First-principles data

compound  space group  case  method  largest displacement of a host atom [angstrom]
Cu  Fm-3m  neutral H interstitial, 27-atom cell  DFT (PBE)  0.040
ZrTaC2  No. 123  neutral interstitial oxygen atom (O_{i}), under -1.6% of biaxial strain in the (001) plane, 32-atom cell  DFT (PBE)  0.356
ScBi2AlO6  R3  neutral O vacancy (next to 1 Al), 30-atom cell  DFT (PBE)  0.394
GaAl2PAs2  No. 156  neutral interstitial lithium atom (Li_{i}), 24-atom cell  DFT (PBEsol)  0.066
ordered W0.5Mo0.5S2  No. 160  neutral interstitial lithium atom (Li_{i}), 24-atom cell  PBE+D3(BJ)  0.088
KNaTe  No. 62  neutral potassium self-interstitial (K_{i}), 24-atom cell  DFT (PBE)  0.789
PtTe  R-3m  neutral Pt interstitial, 28-atom cell  DFT (PBEsol)  0.119
ScInAlN3  No. 156  neutral interstitial hydrogen atom (H_{i}), 24-atom cell  DFT (PBE)  0.158
kesterite-type Cu2ZnSnS4  -  neutral interstitial hydrogen atom (H_{i}), 32-atom cell  DFT (PBE)  0.672
Hf2ZrTiO8  No. 111  neutral oxygen self-interstitial (O_{i}), 24-atom cell  DFT (PBEsol)  0.651
hcp Ni  -  neutral interstitial oxygen atom (O_{i}), 36-atom cell  DFT (PBE)  0.145
ordered ZnSe0.5Te0.5  No. 156  neutral selenium self-interstitial (Se_{i}), under +3% of biaxial strain in the (0001) plane, 36-atom cell  DFT (PBEsol)  1.016
GaAlNP  No. 25  neutral aluminum vacancy (V_{Al}), 32-atom cell  DFT (PBE)  0.643
Mg4SnSi3N8  No. 81  neutral nitrogen vacancy (V_{N}) (next to 1 Si), 32-atom cell  DFT (PBEsol)  0.299
CsMn2P2  No. 139  neutral phosphorus self-interstitial (P_{i}), 25-atom cell  DFT (PBEsol)  2.542
BaFeNiAl9  No. 187  neutral nickel self-interstitial (Ni_{i}), 24-atom cell  DFT (PBEsol)  0.648
Au  Fm-3m  neutral O interstitial, 27-atom cell  DFT (PBEsol)  0.288
In2GaAlN4  No. 6  neutral gallium self-interstitial (Ga_{i}), 32-atom cell  DFT (PBE)  0.996
WP2  No. 36  neutral phosphorus vacancy (V_{P}) (4-fold site), 36-atom cell  DFT (PBE)  0.279
ZnV2O6  No. 5  neutral zinc-on-vanadium antisite defect (Zn_{V}), 36-atom cell  DFT (PBE)  0.604
ordered Hf0.25Zr0.75O2  No. 38  neutral zirconium self-interstitial (Zr_{i}), 24-atom cell  DFT (PBE)  0.196
trigonal Se  P3221  neutral N interstitial, 27-atom cell  PBE+D3(BJ)  0.452
GaAlN2  P3m1  neutral Ga interstitial, 36-atom cell  DFT (PBEsol)  0.866
NaInW2O8  No. 3  neutral oxygen vacancy (V_{O}) (site 4 of 4), 24-atom cell  DFT-LDA  0.423